intermediate of the gas-phase protolysis WH2Cp2 + PH3 → WH(PH2)Cp2 + H2, singlet, whose only reacting bonds are the old W-H and the new W-P by ωB97M-V//ωB97X-D3(BJ) (remark: not checked against measurements) => enthalpy change from the free reactants at 298 K 178.5 kJ/mol
dangling bond of Si3≡C• type near the SiO$_{2}$ interface with both polar faces of 4H-SiC (model 3), 0.8 Å into the 4H-SiC from interface 2, the C face, (000-1), of 4H-SiC against SiO2, total charge 0, reaction: C-H → bare C + H on a nearby anion by r²SCAN + transition-state theory with a kT/h prefactor (remark: one path at one site in one model; the same calculation in HSE06 missed its lab check) => lg(k$_{f}$/s⁻¹), ZPE-corrected, at 125 °C -24.8, lg(k$_{f}$/s⁻¹), ZPE-corrected, at 400 °C -9.1
amorphous In-Ga-Zn oxide (In:Ga:Zn = 2:1:2), O atom (bonded to 2 In and 1 Zn; 3.92 Å from the defect) at interstitial H (charge +1; as a hydroxyl; nearest metals Zn at 2.4 Å, Zn at 2.4 Å, In at 2.5 Å, In at 2.6 Å and Ga at 2.7 Å) by r2SCAN (remark: such values missed their lab check; a learned potential made the glass) => C_Q(¹⁷O) 4.74 MHz, quadrupole asymmetry parameter η 0.26
germanium and cerium co-doped o-Hf$_{0.5}$Zr$_{0.5}$O$_{2}$ (Pbcn), dopant contents 3.12% Ge and 3.12% Ce of cation sites, stress-free, one quasi-random Hf15Zr15GeCeO64 cell by HSE06 on r²SCAN+rVV10 geometries (remark: not checked against measurements) => theoretical bandgap energy (counting any defect levels) 4.32 eV
near-interface Al_In plus F in an a-HfO$_{2}$/a-In$_{2}$O$_{3}$ stack, 6.7 Å into the amorphous In2O3 from interface 1 by HISS (remark: one site in one model; shallow levels aren't counted; includes a wider rearrangement of the stack; a charge that is stable in HSE06 wasn't tried in r2SCAN) => stable charge state at the VBM of amorphous In$_{2}$O$_{3}$ 2 e, stable charge q with the Fermi energy at the amorphous In$_{2}$O$_{3}$ conduction-band edge -1 e
β-silicon nitride (P6$_{3}$/m), Ti–P defect pair (TiSi–PSi), charge -2, spin 1/2, about C1 symmetry, nucleus: Ti with 4 N at 1.93 to 1.99 Å, part of the defect and with the most spin by PBEsol on HSE06 geometries (remark: transition-metal guests' couplings missed their lab check; the orbital term is left out, and may be large) => ⁴⁷Ti anisotropic hyperfine coupling b (A∥ = a + 2b) -12.7 MHz
a single Ni adatom on Au(111) under 3% of biaxial tension by transition-state theory on RPBE with r²SCAN+rVV10's prefactor (remark: not checked against measurements; functionals disagree on its spin) => hopping rate per path in the easiest direction at 25 °C 5.4e+10 s⁻¹, hopping rate per path in the easiest direction at 100 °C 1.3e+11 s⁻¹
bare monoclinic ZrO2(-111), ordered monolayer of the carboxylic acid C13H10O2 (R-COOH → RCOO* + H*, R = biphenyl-4-yl, H* on a surface anion) by optB88-vdW on rev-vdW-DF2 geometries (remark: not checked against measurements; a small difference, which magnifies errors) => grafting energy per additional molecule between grafting densities of 2.25 and 4.51 nm⁻² (negative = favourable) -2.7 eV
monoclinic HfO2 (P21/c), C on O's site next to Ta on Hf's site, charge +2, spin 1/2, on the O site with 3 Hf at a mean 2.08 Å, about C1 symmetry by PBEsol on HSE06 geometries => net unpaired spin on all carbon atoms combined 0.61 electrons, net unpaired spin on all hafnium atoms combined 0.05 electrons, net unpaired spin on all oxygen atoms combined 0.28 electrons, net unpaired spin on all tantalum atoms combined 0.06 electrons
zinc-blende GaAs (F-43m), Sn on As's site, charge 0, spin 1/2, about C1 symmetry, nucleus: Ga with 3 As at 2.45 to 2.46 Å and 1 Sn at 2.54 Å, 2.54 Å from the atom with the most spin by PBEsol on HSE06 geometries (remark: probably depends on the cell's size; sensitive to the k-mesh) => atomic spin population (Voronoi partitioning) 0.004 electrons
the gas-phase silylation GeH4 + SiHCl3 → GeH3SiCl3 + H2 by CCSD(T)//ωB97X-D3(BJ) (remark: not checked against measurements) => H(products) − H(reactants) at 298 K -1.2 kJ/mol
interstitial Ir in amorphous TiSi$_{2}$O$_{6}$, charge +2, Fermi level at mid-gap, mean over cells' lowest sites by r²SCAN+rVV10 on r²SCAN geometries (remark: not checked against measurements; a learned potential made the glass; the glass settled further in some cells) => E$_{sol}$ vs. bulk Ir 3.55 eV, dissolution energy with respect to a free Ir atom -4.03 eV